Simulation summary

Formula; Case; Method; Remark; Result
Q³ α-cristobalite SiO2(101) surface (4.9 SiOH nm⁻²); band of the Hf-O stretch of O bonded to Hf (one mode per cell) at the reacting site after the step O-HfCl3* + O → O-HfOCl2* + Cl (earlier: HfCl4 binds at O-H and loses Cl as HCl), 1.6 nm² per periodic cell; GGA-PBEsol; "such values missed their lab check in r2SCAN+rVV10; the product may have lower forms"; harmonic frequency 616 cm^-1
β-Si3N4(0001) surface terminated with 6.0 NH2 and 6.0 NH per nm²; band of the Si-N stretch of NH2 bonded to Si (3 modes per cell) at the reacting site before the step N-H* + Hf(OMe)4 → N-Hf(OMe)3* + MeOH, 1.5 nm² per periodic cell; rev-vdW-DF2; such values missed their lab check in r2SCAN+rVV10; harmonic vibrational frequency (intensity-weighted average) 811 cm^-1
clean Si(001)-2×1; gain peak (mostly the symmetric B-H stretch of BH2 bonded to Si and Sn) in the infrared difference spectrum (after less before, reacting groups only, field normal to the surface, 20 cm-1 line width) of the step BH3(g) → BH2* + H* (at the two atoms of one dimer (bare Si and bare Sn)), 2.4 nm² cell; r2SCAN+rVV10; the product may have lower forms; harmonic frequency 2495 cm^-1
bare Ru(0001); band of the antisymmetric C-H stretch of CH3 bonded to C (2 modes per cell) at the reacting site before the step Et* → CH2=CH2* + H* (earlier: Et is adsorbed alone), 1.0 nm² cell; rev-vdW-DF2; such values missed their lab check in r2SCAN+rVV10; harmonic vibrational frequency (intensity-weighted average) 2989 cm^-1
hydroxylated monoclinic HfO2(-111), with 2.3 terminal OH and 2.3 bridging OH per nm²; band of the O-H stretch of OH bonded to Hf (one mode per cell) at the reacting site before the step O-H* + ZrCl4 → O-ZrCl3* + HCl, 1.3 nm² cell; GGA-PBEsol; such values missed their lab check in r2SCAN+rVV10; harmonic frequency 3703 cm^-1
a-InGaZnO4 (6.9 OH/nm²); band of the torsion of OH bonded to Ga (one mode per cell) at the reacting site before the step O-GaMe2* + H2O → O-GaMe(OH)* + CH4 (earlier: GaMe3 binds at O-H and loses Me as CH4), 1.2 nm² per periodic cell; GGA-PBEsol; "such values missed their lab check in r2SCAN+rVV10; one small patch, and a learned potential made the glass; noisy force constants"; harmonic frequency 568 cm^-1